Calculated properties

Compound & Functional & Remark & Intramolecular Al–F bond length of the adsorbed species [Å] \\
\hline
Al(C2H5)2F adsorbed on Al-terminated D023-ZrAl3(110) & rev-vdW-DF2 & some starts fell apart, so it may be short-lived & 1.88 \\